HISS predicts that an O vacancy with added 2 F near the interface of amorphous HfO2 on monolayer WSe2 (d_int = 2.0 Å (in a-HfO₂, from interface #1)) (remark: one site in one model; not checked against measurements) has a binding energy against dissociation into 2 free F atoms (positive = bound), with charge 0 conserved of 13.03 eV.

HSE06 on r2SCAN geometries predicts that an O atom (bonded to 2 In, 1 Ga and 1 Zn; to 2 In and 1 Zn without the defect; 2.59 Å from the defect) at interstitial H (charge -1; as H on metal; nearest metals In at 1.8 Å, In at 1.9 Å, Ga at 3.1 Å, Ga at 3.2 Å and Zn at 3.4 Å) in amorphous form of InGaZnO₄ (remark: such values missed their lab check; a learned potential made the glass; usually not the lowest form at this charge; includes a lasting rearrangement of the glass) has a C_Q(¹⁷O) of 2.01 MHz.

optB88-vdW//rev-vdW-DF2 predicts that atomic Br adlayer on Al-terminated Al₃Ta(110) (A = 1.4 nm²) (remark: not checked against measurements; the surface itself rearranges; at best metastable in rev-vdW-DF2; may be far too high, as forms that rebuild the surface were set aside) has a mean formation energy per adsorbate at 9.3 per nm², against Br₂(g) of -1.78 eV.

ωB97M-V/SMD//B3LYP-D4 gives the second intermediate in the aqueous cleavage of the Si-Si bond of SiH2(SiH3)-SiH3 (a cluster model of silicon) by water (helped by NH3) (3 further explicit waters, etchant at 1 mol/L, associative path; at this point: with the bond broken and a new group on the center) a net atomic charge of the silicon centre from intrinsic atomic orbitals of 0.84 e, an intrinsic atomic orbital (IAO) charge of the departing silicon of -0.19 e and a Wiberg bond index of the newly formed Si–O bond of 0.74.